PBE+D3(BJ) run on Ga2CS (space group R3m) (remark: doubtful: it includes the strain energy of another functional's geometry) finished: heat of formation = -0.12 eV atom⁻¹
PET-OMAD-S (machine-learned potential) run on Ti3Nb2N5 (space group I4/mmm) finished: heat of formation = -1.65 eV atom⁻¹
MACE-MPA-0 (machine-learned potential) run on Sn3S4Te2 (space group P3m1) (remark: doubtful: it includes the strain energy of another functional's geometry) finished: heat of formation = -0.24 eV atom⁻¹
MACE-MPA-0 (machine-learned potential) run on paraelectric lithium niobate (space group R-3c) finished: heat of formation = -2.61 eV atom⁻¹ [experiment: LiNbO3 (hexagonal, R3c): formation enthalpy = -1365.2 kJ/mol, or -2.8299 eV/atom (298 K)]